r²SCAN+rVV10 on rescaled r²SCAN geometries gives He bound to the Ti vacancy in tetragonal dititanium nitride in P4_2/mnm (remark: not checked against measurements) a log10 of the vacancy-to-host-atom ratio at which half of the helium is trapped at 100 °C of -25.5, a log10 of the vacancy-to-host-atom ratio at which half of the helium is trapped at 400 °C of -13.9 and a log10 of the vacancy-to-host-atom ratio at which half of the helium is trapped at 800 °C of -8.6.